DFT results

Task: estimate the r²SCAN + a Boltzmann size-effect model result for β1-NiZn ((001) surface orientation, in-plane transport direction orthogonal to [100], no grain boundaries, purely diffuse surface scattering) (remark: not checked against measurements; its bulk resistivity comes from a calculation that missed its lab check).
Answer: 295 K resistivity of a 5 nm-thick film 28.7 μΩ cm, 295 K resistivity of a 10 nm-thick film 17.1 μΩ cm and 295 K resistivity of a 20 nm-thick film 10.9 μΩ cm

Q: What does RPBE//rev-vdW-DF2 give for the reaction MoHCp(CO)2* → MoCp(CO)2* + H* on Mo(110) (remark: this method puts whole depositions too far uphill)?
A: The Δ_rE for separately adsorbed species is -0.36 eV.

Task: estimate the DD-r²SCAN result for Pt on Ga's site in wurtzite GaN in P63mc (net spin 3 μB at charge 0 and 2 μB at charge -1).
Answer: acceptor ionization energy (0/-1) 2.63 eV and (0/-1) thermodynamic transition level below the conduction band edge 1.06 eV

Q: What does RPBE//rev-vdW-DF2 give for cleavage of chlorine from surface-bound SiCl2N(CH3)2, with SiClN(CH3)2 and Cl both staying adsorbed, on CoSi2(111) terminated by silicon (remark: not checked against measurements)?
A: The Δ_rE for separately adsorbed species is 0.33 eV.

Q: What does r²SCAN+rVV10 give for a surface O atom (bonded to H and Si, and to Hf of the adsorbate; 0.1 Å above the adsorbate-free surface's top heavy atom) beside the adsorbed product of the step Si-O-H* + HfCl4 → Si-O-HfCl3* + HCl (earlier: SiCl4 binds at O-H and loses Cl as HCl, then H2O replaces the grafted group's Cl with OH, releasing HCl (three times)) on (101) surface of α-cristobalite SiO2 with a single-silanol density of 4.9 nm⁻² (adsorbate coverage of 0.61 per nm²) (remark: the product may have lower forms)?
A: The O-H bond distance is 0.97 angstrom, the O-Si bond distance is 1.67 angstrom and the oxygen–hafnium bond distance to the adsorbate is 2.31 angstrom.

Q: What does r²SCAN+rVV10 give for a regular Si-O bond near the boundary between an amorphous SiO2 layer and its amorphous InGaZnO4 underlayer (model 2) (2.1 Å into the amorphous SiO2 from interface 1, total charge 0, reaction: Si-O + a free H atom → Si• + H-O) (remark: one path at one site in one model; an end point may not be fully relaxed; not checked against measurements)?
A: The energy of the initial state relative to the neutral site alone and a free H atom is -0.11 eV.

Q: What does RPBE + a Boltzmann size-effect model give for θ-CuGa2 in P4/mmm (orientation-averaged, single crystal, diffuse surface scattering (p = 0)) (remark: not checked against measurements; its bulk resistivity comes from a calculation that missed its lab check)?
A: The resistivity of a 5 nm wide square wire at 295 K is 28.6 μΩ cm, the resistivity of a 10 nm wide square wire at 295 K is 18.6 μΩ cm, the resistivity of a 20 nm wide square wire at 295 K is 13.6 μΩ cm and the resistivity of a 50 nm wide square wire at 295 K is 10.7 μΩ cm.

Q: What does r²SCAN+rVV10 give for monoclinic (P21/c) ZrO2 with Al on 12.5% of the cation sites and F on 6.25% of the anion sites (stress-free, one quasi-random Zr28Al4O60F4 cell)?
A: The average Bader charge of Al is 2.60 e, the average Bader charge of Zr is 2.69 e, the average Bader charge of O is -1.37 e and the average Bader charge of F is -0.85 e.

Q: What does r²SCAN+rVV10 give for HfO2 in space group Pca2₁ (No. 29) ((101) film, +1% biaxial strain, homogeneous switching via the tetragonal phase) (remark: not checked against measurements)?
A: The ferroelectric switching energy barrier is 79.3 meV per formula unit, the spontaneous polarization P_s (half the switched charge along c) is 51.6 μC/cm2 and the out-of-plane P_s is 36.8 μC/cm2.

Q: What does r²SCAN give for an O atom (bonded to 4 In at 2.11 to 2.32 Å) in amorphous In-Ga-O with In:Ga = 3:1 (defect-free, melt-quenched sample 4) (remark: such values missed their lab check; a learned potential made the glass)?
A: The nuclear quadrupole coupling constant C_Q of ¹⁷O is -1.50 MHz and the quadrupolar asymmetry is 0.71.

Task: estimate the r²SCAN+rVV10 result for layered hexagonal AlN co-doped with 25 cat% Ca and 12.5 cat% Ta, held flat (cell and ions relaxed to zero stress, single Al30Ca12Ta6N48 SQS cell).
Answer: volume per cation 23.54 Å^3 and lattice parameter ratio c/a 1.225

Q: What does LAK on r²SCAN geometries give for an O atom (bonded to 1 Ga and 3 Zn; 3.76 Å from the defect) at an O vacancy (charge +2; the missing O was bonded to 1 In and 3 Zn; nearest metals In at 1.6 Å, Zn at 2.5 Å, Zn at 2.5 Å, Zn at 2.7 Å and Ga at 3.0 Å) in amorphous oxide with a metal composition of In:Ga:Zn = 1:1:4 (remark: such values missed their lab check; a learned potential made the glass)?
A: The nuclear quadrupole coupling constant C_Q of ¹⁷O is -2.56 MHz.

Task: estimate the r²SCAN result for Ru on Zn's site in zinc-blende ZnSe in F-43m (remark: this charge state isn't settled).
Answer: Bader charge on Ru for defect charge state q = 0 0.48 e

Task: estimate the r²SCAN result for an O atom (bonded to 1 In and 3 Zn; 3.00 Å from the defect) at interstitial H (charge -1; as H on metal; nearest metals In at 1.8 Å, In at 1.9 Å, Zn at 2.2 Å, Zn at 2.9 Å and Zn at 3.2 Å) in amorphous oxide with a metal composition of In:Ga:Zn = 1:1:2 (remark: not checked against measurements; a learned potential made the glass; usually not the lowest form at this charge; includes a lasting rearrangement of the glass; without the cell's charged background, about 0.2 eV higher per unit of positive charge; with the core hole its sign may differ).
Answer: initial-state O 1s core-level shift (CLS) from the mean O binding energy in the defect-free film -0.06 eV and ΔE_B(O 1s, initial state) with respect to the same site in the defect-free cell 0.03 eV

Q: What does PBE0-D3(BJ)/SMD//B3LYP-D4 give for the aqueous cleavage of the Sn-O bond of Sn(CH3)(OH)2-OSn(OH)2CH3 (a cluster model of a tin-oxo resist) by acetic acid (3 further explicit waters, etchant at 1 mol/L, a path on which the metal first binds the new group) (remark: this method missed its lab check; the change with temperature is unreliable; rough, as its top isn't a saddle; the metal has fewer neighbors than in many solids, so may react far more easily than its film; the metal may hold too few waters; ωB97M-V's barriers on metals are below measured ones; forms with a further bridge, which can be much lower, were left out)?
A: The log10(k_Eyring/s⁻¹) per bond at 80 °C with 1 mol/L etchant is 9.7.

Q: What does transition-state theory on r²SCAN+rVV10 with rev-vdW-DF2's prefactor give for a single adsorbed sulfur atom on bare (0001)-oriented theta-TaN terminated by its tantalum plane (remark: this method missed its lab check on barriers; the slab's magnetism may be an artefact)?
A: The adatom hop rate per path along the easy diffusion direction at 25 °C is 6.1 s⁻¹, the adatom hop rate per path along the easy diffusion direction at 100 °C is 1500 s⁻¹, the adatom hop rate per path along the easy diffusion direction at 250 °C is 800000 s⁻¹ and the adatom hop rate per path along the easy diffusion direction at 400 °C is 2.6e+07 s⁻¹.

Task: estimate the r²SCAN on HSE06 geometries result for a missing Si atom in 4H-SiC (4H polytype, charge -1, spin 3/2, on the hexagonal site of Si, about C3v symmetry, nucleus: Si with 4 C at 1.88 to 1.89 Å, 4.74 Å from the atom with the most spin, mean of 3 alike).
Answer: net unpaired spin inside the atomic Voronoi polyhedron -0.001 electrons

Task: estimate the r²SCAN result for the F_O defect in a-In-Ga-Zn-O with a cation ratio of In:Ga:Zn = 1:2:1 (charge state +1, fluoride ion, F–In bond lengths 2.12, 2.20 and 2.47 Å) (remark: a learned potential made the glass).
Answer: harmonic frequency of the defect's highest localized mode with the host clamped 442 cm^-1 and Bader effective charge of that F -0.79 e

Q: What does PBE0-D3(BJ) on r²SCAN+rVV10 geometries give for one NH3 molecule in hydrogenated amorphous silicon, with 10% H (modelled as H12Si108) (at one cell's bottleneck, centred 1.72 Å from the nearest atom of the undisturbed glass, closest contact H to H 1.70 Å) (remark: not checked against measurements; a learned potential made the glass; for the intact gas, which may also react with the glass; what the saddle joins is unconfirmed; a lower path may be missing; the top is approximate, as no saddle converged)?
A: The permeation activation energy E_P (maximum along the most favorable pathway through the glass, measured from the free gas) is 1.33 eV and the diffusion energy barrier ΔE_diff (top of the easiest pathway through the glass, with the lowest-energy site as zero) is 1.58 eV.

Q: What does r²SCAN+rVV10 give for a 4-atom Mo cluster on bare C54-TiSi2(001) (no chemical reaction with the support) (remark: this method missed its lab check; rests on an intact structure that is metastable against reacting with the surface; the thin slab distorts; the surface is metastable, as it has a lower form)?
A: The energy of the heaped or upright form less the flat-lying form is 2.31 eV.

Q: What does LDA on PBEsol geometries give for antisite disorder in Mo3Si in Pm-3n (long-range order parameter 0.75, where 1 is ordered and 0 random)?
A: The g(E_F), electronic density of states per atom at the Fermi level is 0.59 states/(eV atom) and the excess energy per atom over the defect-free crystal is 0.151 eV atom⁻¹.

Task: estimate the rev-vdW-DF2//PBE0-D3(BJ) result for the gas-phase reaction Si3H8 → SiH3SiSiH3 + H2 (remark: the same calculation in ωB97M-V missed its lab check on main-group barriers; the saddle lies below the separated products).
Answer: activation enthalpy at 298 K (one step) 180.0 kJ mol⁻¹

Task: estimate the B2GP-PLYP-D3(BJ)//ωB97X-D3(BJ) result for the gas-phase dissociative ionization e⁻ + 4-MeOC6H4NH2 → C7H7O⁺ (SMILES COc1cc[c]cc1) + NH2 + 2 e⁻ (parent molecule: 4-methoxyaniline) (remark: this method's mean absolute error is over its lab check's limit; a ground state's spin is unsure).
Answer: thermochemical threshold at 0 K 12.53 eV

Q: What does r²SCAN give for an H atom (neighbours Ga at 1.58 Å (which has 3 O), Zn at 1.96 Å (3 O); nearest O at 2.59 and 2.81 Å) at an O vacancy holding one H (charge +1; as H on metal; the missing O was bonded to 1 In, 1 Ga and 2 Zn; nearest metals Ga at 1.7 Å, Zn at 2.1 Å, In at 2.5 Å, Zn at 2.8 Å and Zn at 3.5 Å) in amorphous oxide with a metal composition of In:Ga:Zn = 4:2:3 (remark: such values missed their lab check, which had only other elements; a learned potential made the glass)?
A: The C_Q(²H) is 0.073 MHz and the quadrupolar asymmetry is 0.26.